## reaction of SiH₂I₂ with H₂O₂ to form SiHI₂OOH and H₂ in the gas phase
PBE0-D3(BJ)//ωB97X-D3(BJ) results
remark: the same calculation in ωB97M-V missed its lab check on activation energies
activation enthalpy at 298 K relative to the separated reactants on the singlet surface: 120.9 kJ mol⁻¹

## homogeneous gas reaction in which AlH(CH₃)₂ and SiCl(CH₃)₃ swap ligands to yield AlH(CH₃)Cl and Si(CH₃)₄
ωB97M-V//ωB97X-D3(BJ) results
remark: not checked against measurements
activation enthalpy at 298 K relative to the separated reactants on the singlet surface: 81.6 kJ mol⁻¹

## the gas-phase silylation Co(CH2CHCH2)(CO)3 + SiHCl3 → Co(SiCl3)(CO)3 + CH3CHCH2
r2SCAN-D4//ωB97X-D3(BJ) results
remark: not checked against measurements; part of the path wasn't followed, so the barrier may be higher
activation enthalpy at 298 K relative to the separated reactants on the singlet surface: 72.8 kJ mol⁻¹

## reaction of BH(CH₃)₂ with H₂ to form BH₂CH₃ and CH₄ in the gas phase
PBE0-D3(BJ)//ωB97X-D3(BJ) results
remark: the same calculation in ωB97M-V missed its lab check on activation energies
activation enthalpy at 298 K relative to the separated reactants on the singlet surface: 78.6 kJ mol⁻¹

## gas-phase oxidative addition Rh(C2H4)Cp + SiHCl3 → RhH(SiCl3)(C2H4)Cp
PW6B95-D3(BJ)//ωB97X-D3(BJ) results
remark: the same calculation in ωB97M-V missed its lab check on activation energies
activation enthalpy at 298 K relative to the separated reactants on the singlet surface: -26.0 kJ mol⁻¹

## gas-phase abstraction from Zn(CH₃)₂ by NH₂ to form Zn(CH₂)(CH₃) and NH₃
r2SCAN-D4//ωB97X-D3(BJ) results
remark: the same calculation in ωB97M-V missed its lab check on activation energies
doublet TS enthalpy relative to isolated reactants (T = 298 K): 9.7 kJ mol⁻¹

## homogeneous gas-phase abstraction Ru(C4H6)(C6H5C2H5) + F → Ru(cyclo[C(CHCH₃)CHCHCHCHCH])(CH₂CHCHCH₂) + HF, PhEt: ethylbenzene
PW6B95-D3(BJ)//ωB97X-D3(BJ) results
remark: the same calculation in ωB97M-V missed its lab check on activation energies
doublet TS enthalpy relative to isolated reactants (T = 298 K): -183.8 kJ mol⁻¹

## the gas-phase abstraction CrO2Cl2 + SiH3 → CrO2Cl + SiH3Cl
ωB97M-V//ωB97X-D3(BJ) results
remark: this method missed its lab check on activation energies
doublet TS enthalpy relative to isolated reactants (T = 298 K): -7.8 kJ mol⁻¹

## the gas-phase abstraction SiBr4 + GeH3 → SiBr3 + GeH3Br
PBE0-D3(BJ)//ωB97X-D3(BJ) results
remark: the same calculation in ωB97M-V missed its lab check on activation energies
doublet TS enthalpy relative to isolated reactants (T = 298 K): 22.1 kJ mol⁻¹

## gas-phase protonolysis CpNi(NO) + HI → NiI(NO) + CpH
ωB97M-V//ωB97X-D3(BJ) results
remark: this method missed its lab check on activation energies; spin-contaminated
activation enthalpy at 298 K relative to the separated reactants on the singlet surface: 81.1 kJ mol⁻¹

## the gas-phase ligand exchange SnCl2 + GeH4 → SnHCl + GeH3Cl
PW6B95-D3(BJ)//ωB97X-D3(BJ) results
remark: not checked against measurements
activation enthalpy at 298 K relative to the separated reactants on the singlet surface: 86.7 kJ mol⁻¹

## bimolecular gas-phase abstraction step O + Al(C₂H₅)₃ → Al(C₂H₄)(C₂H₅)₂ + OH
r2SCAN-D4//ωB97X-D3(BJ) results
remark: the same calculation in ωB97M-V missed its lab check on activation energies; the saddle lies below the separated products
ΔH‡(298 K) relative to separated reactants on the triplet surface: -215.1 kJ mol⁻¹